Calculated properties

r²SCAN+D3(BJ) gives the (100) surface of Ga3As2Sb (I-4m2) (4.1 Å film) an E<sub>vac</sub> − E<sub>CBM</sub> of 3.83 eV. r²SCAN+D3(BJ) predicts that a sheet of BiSbSTe2 (R3m) (3 layers) (remark: doubtful) has an E<sub>vac</sub> − E<sub>CBM</sub> of 4.28 eV. DFT (LDA) predicts that a 2D form of SnSb<sub>2</sub>Se<sub>2</sub>Te<sub>2</sub> (R3m) (1 ML) (remark: doubtful) has an E<sub>vac</sub> − E<sub>CBM</sub> of 4.71 eV. DFT (r2SCAN) gives the (100) surface of LiSiNO (Pca21) (7.9 Å film) an E<sub>vac</sub> − E<sub>CBM</sub> of 2.11 eV. DFT (LDA) gives a (100) film of HfO2 (about 12 Å thick) an E<sub>vac</sub> − E<sub>CBM</sub> of 4.00 eV. DFT-PBEsol predicts that a (110)-oriented slab of BaS (barium sulfide) (thickness ≈ 11 Å, Ca substituted for the outermost Ba) has an E<sub>vac</sub> − E<sub>CBM</sub> of 3.14 eV. hybrid DFT (HSE06) predicts that a 2D form of BiSb<sub>3</sub>Te<sub>6</sub> (Cm) (3L) has an E<sub>vac</sub> − E<sub>CBM</sub> of 4.26 eV. PBEsol+U gives the (001) face of rutile vanadium dioxide (film thickness 7.0 Å) (remark: doubtful) an E<sub>vac</sub> − E<sub>CBM</sub> of 5.11 eV. DFT (LDA) gives a 2D form of Sb<sub>2</sub>SeTe<sub>2</sub> (R3m) (1 ML) (remark: doubtful) an E<sub>vac</sub> − E<sub>CBM</sub> of 4.86 eV. HSE06@PBE gives the (001) face of m-zirconium dioxide (film thickness 10.4 Å) an E<sub>vac</sub> − E<sub>CBM</sub> of 2.79 eV. When ZrO2 (phase not stated) is measured, the electron affinity is 2.5 eV. HSE06@PBE predicts that the (100) face of Ga<sub>2</sub>S<sub>2</sub>Te (I4<sub>1</sub>md) (film thickness 14.5 Å) has an E<sub>vac</sub> − E<sub>CBM</sub> of 3.13 eV. DFT (r2SCAN) predicts that the (11-20) face of Y<sub>2</sub>Ni<sub>2</sub>BiSb (R3m) (film thickness 9.1 Å) has an E<sub>vac</sub> − E<sub>CBM</sub> of 3.40 eV.